Calculated properties

harmonic transition-state theory on r²SCAN+rVV10//rev-vdW-DF2 gives the reaction N2H4* + I* → NH2NH* + HI* on the Mo(111) surface (remark: the same calculation in rev-vdW-DF2 missed its lab check on barriers) a base-10 logarithm of the per-site forward rate constant in s⁻¹ at 200 °C and unit coverages of -11.2, a base-10 logarithm of the per-site forward rate constant in s⁻¹ at 300 °C and unit coverages of -6.7, a base-10 logarithm of the per-site forward rate constant in s⁻¹ at 400 °C and unit coverages of -3.5 and a log10 of the reverse rate constant in s⁻¹ at 300 °C, per site at unit coverages of 4.0.
r²SCAN+rVV10//rev-vdW-DF2 gives Ga(NH3)Cl3 in the solid state (molecular crystal, space group Pbca, 8 formula units per primitive cell, hypothetical packing copied from the Al analogue) (remark: the same calculation in rev-vdW-DF2 missed its lab check on differences between like compounds; a free molecule has an imaginary mode) an electronic sublimation energy (no vibrational corrections) of 115.8 kJ mol⁻¹ and a ΔH_sub(298 K) of 110.8 kJ mol⁻¹.
DFT-r2SCAN gives trigonal La2O3 (lanthanum(III) oxide) (P-3m1) (A-type structure, in tension along [10-10], other stresses relaxed) a lateral strain in the [-12-10] direction at 26.2% elongation of -7.3 % and a lateral strain in the [-12-10] direction at 27.5% elongation of -6.3 %.
optB88-vdW//rev-vdW-DF2 predicts that adsorbed CH3CH2CH2CH2 on Al-terminated RuAl(100) (remark: the same calculation in rev-vdW-DF2 missed its lab check) has a formation energy referenced to gas-phase CH4 and H2 of 1.76 eV.
PW6B95-D3(BJ)//ωB97X-D3(BJ) predicts that gas-phase ligand exchange between CuCl and AlH(CH3)2 to form CuH and Al(CH3)2Cl (remark: not checked against measurements) has a ΔH_r(T = 298 K) of -53.3 kJ mol⁻¹.
RPA@PBEsol//r²SCAN+rVV10 gives the reaction OH(surface) + HF(g) → F(surface) + H2O(g) on OH-terminated a-SiO2 (rearranged) after substitution of F for 2.8 OH per nm² (surface area of 1.45 nm² per cell) (remark: not checked against measurements; one patch of a glass that a learned potential made) an avg. reaction energy, zero to current coverage of -0.36 eV.
DFT-r2SCAN predicts that substitutional Cl on Si sites at the (113) twin boundary of C54-TiSi2 (Γ = 1/0.72 atoms/nm², orthorhombic axes labelled so that a < b < c) (remark: not checked against measurements) has a lowest segregation energy, referenced to a substitutional site in bulk TiSi2 (negative values favour segregation) of -0.94 eV.
r²SCAN-D4//ωB97X-D3(BJ) predicts that gaseous CFCl3 (name: trichlorofluoromethane) (remark: not checked against measurements) has an IP_ad (cation is a complex of weakly interacting fragments) of 11.06 eV, an adiabatic electron affinity with substantial bond lengthening in the anion of 1.13 eV and a VDE (pronounced bond lengthening in the anion) of 2.86 eV.
DD-PBE0 + transition-state theory with r²SCAN prefactors gives an O vacancy holding one H in amorphous In-Ga-Zn oxide (In:Ga:Zn = 4:2:3) (mean over sites) (remark: a learned potential made the glass; not checked against measurements; in r2SCAN it would probably ionise first at some sites) a log10 of the jump rate in Hz at 100 °C, lowest-barrier H hop between metal neighbours, charge state +1 of -10.9, a log10 of the jump rate in Hz at 250 °C, lowest-barrier H hop between metal neighbours, charge state +1 of -4.0 and a log10 of the jump rate in Hz at 400 °C, lowest-barrier H hop between metal neighbours, charge state +1 of -0.2.
LAK on r²SCAN geometries predicts that an O atom (bonded to 4 Zn at 1.90 to 2.03 Å) in amorphous Ga-Zn oxide (Ga:Zn = 1:5) (defect-free, quenched sample 1) (remark: such values missed their lab check; a learned potential made the glass; the sign means little, as η is near 1) has a C_Q (e²qQ/h) of ¹⁷O of -1.81 MHz.
ωB97X-D3(BJ) gives gaseous Zn(SH) (name: (sulfanyl)zinc) a Zn–S interatomic distance of 2.233 Å.
RPBE//rev-vdW-DF2 predicts that the reaction Mo((CH3)3CN)2(CH3NCH2)(N(CH3)2)* → Mo((CH3)3CN)2(N(CH3)2)* + CH3NCH2* on Si-terminated Mo3Si(110) (remark: this method puts whole depositions too far uphill) has a reaction energy with each species adsorbed separately of -0.89 eV.